## a-InGaZnO4 (low density, 5.53 g/cc), O atom (neighbours In at 2.15 Å (which has 6 O), In at 2.18 Å (5 O), In at 2.21 Å (5 O), In at 2.26 Å (5 O), Zn at 2.47 Å (4 O); 2.55 Å from the defect) at interstitial H (charge -1; as H on metal; nearest metals Zn at 1.7 Å, In at 1.9 Å, Zn at 2.9 Å, In at 2.9 Å and In at 3.4 Å)
r2SCAN results
remark: not checked against measurements; a learned potential made the glass; usually not the lowest form at this charge; without the cell's charged background, about 0.2 eV higher per unit of positive charge; with the core hole its sign may differ
O 1s binding energy shift in the initial-state approximation, relative to the O mean in the pristine film: -0.77 eV
initial-state O 1s core-level binding energy shift relative to the same atom in the defect-free structure: -0.52 eV